Compound  Symmetry  System  Method  ²⁷Al quadrupolar coupling constant [MHz]  net unpaired spin inside the atomic Voronoi polyhedron [electrons]
wurtzite AlN  P63mc  Ca on Al's site next to Ca on Al's site, charge 0, spin 1, about C1 symmetry, nucleus: Al with 4 N at 1.84 to 1.89 Å, 1.84 Å from the atom with the most spin, mean of 2 alike  DD-PBE0 on HSE06 geometries  4.38  -0.002